DFT results

Calculations on fully dehydroxylated, siloxane-bridged α-quartz SiO2(0001) following uptake of 7.0 HBr/nm² on the clean surface (1.44 nm² cell) with r2SCAN+rVV10 (remark: a rebuilt layer, which a real surface needn't reach; from a provisional projection) yield a mean Br-Si ICOHP for added Br bonded to 1 Si of -6.99 eV and an ICOBI-derived mean bond order of Br–Si bonds formed by added Br having 1 Si in the first coordination shell of 0.89.
With r2SCAN+rVV10, we obtain for NH2/NH-terminated a-Si3N4 after NH2 → Br exchange at 0.9 sites/nm² (rearranged structure) (1.16 nm² cell) (remark: from a provisional projection; one patch of a glass that a learned potential made) a mean Br-Si ICOHP for added Br bonded to 1 Si of -5.60 eV and an ICOBI-derived mean bond order of Br–Si bonds formed by added Br having 1 Si in the first coordination shell of 0.73.